{"compound": "Li3Fe3PdO8", "space_group": "R-3m, rhombohedral", "method": "r2SCAN", "calculated band gap [eV]": 0.7}
{"compound": "W2Mo2Se3STe4", "system": "2D form, +0.5% in-plane biaxial strain", "method": "r2SCAN", "remark": "doubtful", "valence band maximum below the vacuum level [eV]": 5.7}
{"compound": "BaBiO2Cl", "space_group": "Cmcm", "system": "+2% biaxial strain in the (001) plane, other dimensions held", "method": "PET-OMat-S (machine-learned potential)", "energy difference ΔE with respect to the unstrained lattice [meV per atom]": 4.387, "direction-averaged in-plane stress σip (positive for tension) [GPa]": 1.407}
{"compound": "ScInO3", "space_group": "R3c, rhombohedral", "system": "+0.5% (10-10) biaxial strain", "method": "PBEsol", "lowest ω_opt(Γ) (< 0 if imaginary) [cm⁻¹]": 137.9}